NbO4V [Pmma] | DFT-PBE | longest V bond length in the first coordination shell: 2.036 Å
MnP2V [Pmn21], -2% uniaxial deformation along [100] | DFT-PBEsol | longest V bond length in the first coordination shell: 2.383 Å | ⟨ε⊥⟩: 0.490 %